First-principles data

Within r²SCAN, K₃NaMoWO₈ (P3m1) (+1% uniaxial strain along [11-20]) is found to have a min. optical phonon freq. at Γ (imag. as negative) of 13.05 cm⁻¹.